Crystal & Case & Method & Result \\
\hline
reactant complex of the gas-phase ligand exchange NiCl2 + SiH3N(CH3)2 → Ni(N(CH3)2)Cl + SiH3Cl & triplet spin state & ωB97X-D3(BJ) & Ni-Cl distance (bond that the reaction breaks) 2.14 Å; Ni-Cl Mayer bond order (bond that the reaction breaks) 0.96; Si-N distance (bond that the reaction breaks) 1.79 Å; Si-N Mayer bond order (bond that the reaction breaks) 0.88; Ni-N distance (bond that the reaction forms) 2.04 Å; Ni-N Mayer bond order (bond that the reaction forms) 0.47 \\
gas-phase ligand exchange NiCl2 + (CH3)2NNH2 → Ni(CH3N(CH3)NH)Cl + HCl & - & ωB97X-D3(BJ) & Ni-Cl distance (reacting bond in the first reactant) 2.07 Å; Ni-Cl Mayer bond order (reacting bond in the first reactant) 1.15; Hirshfeld charge on the Ni in the first reactant 0.41 e; H-N distance (reacting bond in the second reactant) 1.01 Å; H-N Mayer bond order (reacting bond in the second reactant) 0.99 \\